{"compound": "VCoNiSi₃", "space_group": "R3m, No. 160", "method": "PBEsol", "lattice parameter a [angstrom]": 3.779, "c-axis length [angstrom]": 18.76}
{"compound": "RhCuAl₄", "space_group": "I422, No. 97", "method": "PBEsol", "lattice parameter a [angstrom]": 5.990, "c-axis length [angstrom]": 5.007, "volumetric mass density [g cm⁻³]": 5.073, "⟨dNN⟩ [angstrom]": 2.544, "mean separation ⟨d⟩ between rhodium and its 10 closest neighbors [angstrom]": 2.552}
{"compound": "WO₃", "space_group": "P4/nmm, No. 129", "system": "substitutional Nb impurity at the W site (NbW), 25% Nb substitution", "method": "PBE", "lattice parameter a [angstrom]": 5.418, "c-axis length [angstrom]": 3.966, "⟨d⟩ from the doped site to its 5 NNs [angstrom]": 1.940, "per-atom volume change ΔV/V0 [%]": 1.727}
{"compound": "InGaO₃", "space_group": "R32, No. 155", "system": "substitutional Ge impurity at the Ga site (GeGa), substitution level 1/8", "method": "PBEsol", "lattice parameter a [angstrom]": 5.304, "c-axis length [angstrom]": 13.93, "⟨d⟩ from the doped site to its 6 NNs [angstrom]": 1.961, "per-atom volume change ΔV/V0 [%]": 0.922}
{"compound": "NbCoSn", "space_group": "I4̄m2, No. 119", "system": "substitutional Fe impurity at the Co site (FeCo), -1.5% (001) epitaxial strain, dopant fraction 1/8", "method": "PBEsol", "lattice parameter a [angstrom]": 4.103, "c-axis length [angstrom]": 5.964, "⟨d⟩ from the doped site to its 8 NNs [angstrom]": 2.530, "per-atom volume change ΔV/V0 [%]": 0.242}
{"compound": "TiSiO₄", "space_group": "P2, No. 3", "system": "substitutional Cl impurity at the O site (ClO) (site 2 of 6), substitution level 1/24", "method": "PBEsol", "lattice parameter a [angstrom]": 5.883, "cell length b [angstrom]": 5.362, "c-axis length [angstrom]": 9.291, "⟨d⟩ from the doped site to its 2 NNs [angstrom]": 2.335, "per-atom volume change ΔV/V0 [%]": 2.351}
{"compound": "BiPd", "space_group": "P6₃/mmc, No. 194", "system": "substitutional Sb impurity at the Bi site (SbBi), 12.5% Sb substitution", "method": "r2SCAN", "lattice parameter a [angstrom]": 4.238, "c-axis length [angstrom]": 5.763, "⟨d⟩ from the doped site to its 6 NNs [angstrom]": 2.740, "per-atom volume change ΔV/V0 [%]": -1.099}
{"compound": "NaYS₂", "space_group": "R3̄m, No. 166", "system": "substitutional Bi impurity at the Y site (BiY), substitution level 1/7", "method": "PBE", "lattice parameter a [angstrom]": 3.997, "c-axis length [angstrom]": 20.07, "⟨d⟩ from the doped site to its 6 NNs [angstrom]": 2.826, "per-atom volume change ΔV/V0 [%]": 0.950}
{"compound": "Cu₂InGaSe₄", "space_group": "I4̄, No. 82", "system": "substitutional Ag impurity at the Cu site (AgCu) (site 1 of 2), substitution level 1/8", "method": "PBE", "lattice parameter a [angstrom]": 5.807, "c-axis length [angstrom]": 11.62, "⟨d⟩ from the doped site to its 4 NNs [angstrom]": 2.618, "per-atom volume change ΔV/V0 [%]": 1.590}
{"compound": "delta′-NbN", "system": "substitutional P impurity at the N site (PN), 5.56% P substitution", "method": "PBE", "lattice parameter a [angstrom]": 3.012, "c-axis length [angstrom]": 5.606, "⟨d⟩ from the doped site to its 6 NNs [angstrom]": 2.354, "per-atom volume change ΔV/V0 [%]": 2.801}
{"compound": "fcc Ru", "system": "Zn substitutional (ZnRu), substitution level 1/27", "method": "PBE", "lattice parameter a [angstrom]": 3.810, "⟨d⟩ from the doped site to its 12 NNs [angstrom]": 2.741, "per-atom volume change ΔV/V0 [%]": 0.183}
{"compound": "LaYAl₂O₆", "space_group": "Imm2, No. 44", "method": "PBE", "lattice parameter a [angstrom]": 5.343, "cell length b [angstrom]": 7.555, "c-axis length [angstrom]": 5.360}
{"compound": "Cs₃BrI₂", "space_group": "P4/mmm, No. 123", "method": "PBEsol", "lattice parameter a [angstrom]": 4.422, "c-axis length [angstrom]": 13.30, "volumetric mass density [g cm⁻³]": 4.677, "⟨dNN⟩ [angstrom]": 3.811, "minimum interatomic distance [angstrom]": 3.750}
{"compound": "Ge₂SSe", "space_group": "Pmc2₁, No. 26", "method": "rev-vdW-DF2", "lattice parameter a [angstrom]": 3.786, "cell length b [angstrom]": 4.352, "c-axis length [angstrom]": 10.78, "volumetric mass density [g cm⁻³]": 4.793, "⟨dNN⟩ [angstrom]": 2.487, "average layer spacing d_avg [angstrom]": 5.388}
{"compound": "SnSi3Ge4", "space_group": "P3m1", "method": "PBEsol", "lattice parameter a [angstrom]": 4.009, "c-axis length [angstrom]": 13.25}
{"compound": "TaTi₃Si₄", "space_group": "Pmmm, No. 47", "system": "substitutional Sn impurity at the Si site (SnSi) (site 2 of 2), 12.5% Sn substitution", "method": "r2SCAN", "lattice parameter a [angstrom]": 3.627, "cell length b [angstrom]": 4.483, "c-axis length [angstrom]": 7.611, "⟨d⟩ from the doped site to its 12 NNs [angstrom]": 2.867, "per-atom volume change ΔV/V0 [%]": 4.615}